Calculated properties

crystal; space group; case; theory; result
AlN; P63mc; Al knock-on, WZ, 4 bonds to N, 192-atom cell, 0 K, knock-on ≈3° off [000-1], 69° from head-on with a bonded atom, impact parameter b = 0.2 Å to N 3.1 Å ahead, E_PKA = 106 eV, single run; r²SCAN molecular dynamics; PKA kinetic energy at t = 405.61 fs 0.20 eV
AlAs; F-43m; As knock-on, primary knock-on atom with 4 bonds to Al, initial kinetic energy 17.2 eV, directed along [0.75 0.4 1], 54° from head-on with a bonded neighbor, aimed 1.4 Å wide of the As atom 3.8 Å ahead, one 144-atom simulation at 0 K; r²SCAN molecular dynamics; PKA kinetic energy at t = 674.3 fs 0.04 eV
Sb2Te3; -; Sb knock-on, tetradymite structure, primary knock-on atom coordinated by 6 Te, 140-atom simulation cell at 0 K with the r2SCAN+rVV10 lattice, recoil roughly antiparallel to one bond (about 3° off), 3° from the nearest bond direction, 127° from [0001], straight-line path passing 0.2 Å from the Te atom 3.2 Å ahead, single 22.6 eV recoil event; r²SCAN molecular dynamics; "PKA kinetic energy at t = 6.76 fs 22.26 eV; PKA kinetic energy at t = 10.56 fs 21.59 eV; PKA kinetic energy at t = 16.42 fs 18.87 eV; PKA kinetic energy at t = 22.98 fs 11.48 eV; PKA kinetic energy at t = 35.27 fs 0.36 eV; PKA kinetic energy at t = 51.51 fs 0.25 eV"
AlSb; F-43m; Sb knock-on, primary knock-on atom with 4 bonds to Al, initial kinetic energy 24.8 eV, directed along [-0.08 -1 -0.75], 33° from head-on with a bonded neighbor, aimed 0.7 Å wide of the Sb atom 4.3 Å ahead, one 144-atom simulation at 0 K; r²SCAN molecular dynamics; "PKA kinetic energy at t = 75.66 fs 2.33 eV; PKA kinetic energy at t = 116.01 fs 0.63 eV; PKA kinetic energy at t = 173.01 fs 0.01 eV; PKA kinetic energy at t = 255.8 fs 0.15 eV; PKA kinetic energy at t = 382.16 fs 0.97 eV; PKA kinetic energy at t = 575.26 fs 0.40 eV"
GaP; F-43m; P knock-on, PKA coordinated by 4 Ga, 144-atom supercell, 0 K, recoil about 3° off [110] and 33° from the direction to a bonded neighbor, impact parameter 0.2 Å with the P atom 3.9 Å ahead, single trajectory, PKA energy 15.7 eV; r²SCAN molecular dynamics; "PKA kinetic energy at t = 40.01 fs 3.18 eV; PKA kinetic energy at t = 57.92 fs 1.47 eV; PKA kinetic energy at t = 86.61 fs 0.30 eV; PKA kinetic energy at t = 133.57 fs 0.85 eV; PKA kinetic energy at t = 192.74 fs 0.56 eV; PKA kinetic energy at t = 291.88 fs 0.53 eV"